SrSnTa2O7 (I-4m2), electrons
functional: r²SCAN + spin-orbit coupling
remark: The undoped crystal's own electrons and holes change the coefficient by 10 μV/K or more up to 10¹⁹ per cm³ at 900 K, and the second set's often at heavier doping and lower temperature too. Those values hang on the gap, and on giving electrons and holes the same relaxation time. r2SCAN usually makes a gap too narrow. HSE06 gives these bands a gap of 1.33 eV
Seebeck coefficient at 300 K (doping 1e+18 per cm³): -473 μV/K
Seebeck coefficient at 300 K (doping 1e+19 per cm³): -276 μV/K
Seebeck coefficient at 300 K (doping 1e+20 per cm³): -98 μV/K
Seebeck coefficient at 300 K (doping 1e+21 per cm³): -19 μV/K

Ag2GeSiTe4 (Fmm2), electrons
functional: HSE06 + spin-orbit coupling
Seebeck coefficient at 300 K (doping 1e+18 per cm³): -318 μV/K
Seebeck coefficient at 300 K (doping 1e+19 per cm³): -139 μV/K
Seebeck coefficient at 300 K (doping 1e+20 per cm³): -43 μV/K

ordered CdTe₀.₅Se₀.₅ (I4̄2d), valence-band holes
functional: HSE06 + spin-orbit coupling
Seebeck coefficient at 300 K (doping 1e+18 per cm³): 469 μV/K
Seebeck coefficient at 300 K (doping 1e+19 per cm³): 280 μV/K
Seebeck coefficient at 300 K (doping 1e+20 per cm³): 124 μV/K
Seebeck coefficient at 300 K (doping 1e+21 per cm³): 36 μV/K

CaGaTaO₅ (C2/c), valence-band holes
functional: r²SCAN + spin-orbit coupling
Seebeck coefficient at 300 K (doping 1e+18 per cm³): 696 μV/K
Seebeck coefficient at 300 K (doping 1e+19 per cm³): 498 μV/K
Seebeck coefficient at 300 K (doping 1e+20 per cm³): 302 μV/K
Seebeck coefficient at 300 K (doping 1e+21 per cm³): 126 μV/K

AgZn₂InTe₄ (I4̄2m), valence-band holes
functional: HSE06 + spin-orbit coupling
Seebeck coefficient at 300 K (doping 1e+18 per cm³): 414 μV/K
Seebeck coefficient at 300 K (doping 1e+19 per cm³): 238 μV/K
Seebeck coefficient at 300 K (doping 1e+20 per cm³): 104 μV/K
Seebeck coefficient at 300 K (doping 1e+21 per cm³): 28 μV/K

57R-SiC, valence-band holes
functional: r²SCAN + spin-orbit coupling
Seebeck coefficient at 300 K (doping 1e+18 per cm³): 617 μV/K
Seebeck coefficient at 300 K (doping 1e+19 per cm³): 420 μV/K
Seebeck coefficient at 300 K (doping 1e+20 per cm³): 228 μV/K
Seebeck coefficient at 300 K (doping 1e+21 per cm³): 72 μV/K

Ca₃Si₂P₄ (P2₁/c), valence-band holes
functional: r²SCAN + spin-orbit coupling
remark: The undoped crystal's own electrons and holes change the coefficient by 10 μV/K or more up to 10¹⁸ per cm³ at 900 K, and the second set's often at heavier doping and lower temperature too. Those values hang on the gap, and on giving electrons and holes the same relaxation time. r2SCAN usually makes a gap too narrow. HSE06 gives these bands a gap of 1.52 eV
Seebeck coefficient at 300 K (doping 1e+18 per cm³): 460 μV/K
Seebeck coefficient at 300 K (doping 1e+19 per cm³): 266 μV/K
Seebeck coefficient at 300 K (doping 1e+20 per cm³): 98 μV/K
Seebeck coefficient at 300 K (doping 1e+21 per cm³): 35 μV/K

double perovskite Ca₂InNbO₆, valence-band holes
functional: r²SCAN + spin-orbit coupling
Seebeck coefficient at 300 K (doping 1e+18 per cm³): 775 μV/K
Seebeck coefficient at 300 K (doping 1e+19 per cm³): 576 μV/K
Seebeck coefficient at 300 K (doping 1e+20 per cm³): 378 μV/K
Seebeck coefficient at 300 K (doping 1e+21 per cm³): 184 μV/K

Na₂BaMg(PO₄)₂ (P3̄), valence-band holes
functional: r²SCAN + spin-orbit coupling
Seebeck coefficient at 300 K (doping 1e+18 per cm³): 784 μV/K
Seebeck coefficient at 300 K (doping 1e+19 per cm³): 586 μV/K
Seebeck coefficient at 300 K (doping 1e+20 per cm³): 389 μV/K
Seebeck coefficient at 300 K (doping 1e+21 per cm³): 201 μV/K

Na₂ZnGeO₄ (Pc), negative charge carriers (e⁻)
functional: r²SCAN + spin-orbit coupling
Seebeck coefficient at 300 K (doping 1e+18 per cm³): -370 μV/K
Seebeck coefficient at 300 K (doping 1e+19 per cm³): -182 μV/K
Seebeck coefficient at 300 K (doping 1e+20 per cm³): -54 μV/K

As₂SeS₂ (P2₁/c), valence-band holes
functional: r²SCAN + spin-orbit coupling
remark: The undoped crystal's own electrons and holes change the coefficient by 10 μV/K or more up to 10¹⁸ per cm³ at 900 K, and the second set's often at heavier doping and lower temperature too. Those values hang on the gap, and on giving electrons and holes the same relaxation time. r2SCAN usually makes a gap too narrow. HSE06 gives these bands a gap of 1.80 eV
Seebeck coefficient at 300 K (doping 1e+18 per cm³): 543 μV/K
Seebeck coefficient at 300 K (doping 1e+19 per cm³): 349 μV/K
Seebeck coefficient at 300 K (doping 1e+20 per cm³): 178 μV/K
Seebeck coefficient at 300 K (doping 1e+21 per cm³): 54 μV/K

InSbTe2 (R3m), electrons
functional: r²SCAN + spin-orbit coupling
remark: The undoped crystal's own electrons and holes change the coefficient by 10 μV/K or more up to 10²⁰ per cm³ at 300 K, up to 10²⁰ at 600 K and up to 10²⁰ at 900 K, and the second set's often at heavier doping and lower temperature too. Those values, of which some even have their sign reversed, hang on the overlap, and on giving electrons and holes the same relaxation time. r2SCAN can close a real gap. HSE06 gives these bands no gap
Seebeck coefficient at 300 K (doping 1e+18 per cm³): 14 μV/K
Seebeck coefficient at 300 K (doping 1e+19 per cm³): 7 μV/K
Seebeck coefficient at 300 K (doping 1e+20 per cm³): -44 μV/K
Seebeck coefficient at 300 K (doping 1e+21 per cm³): -42 μV/K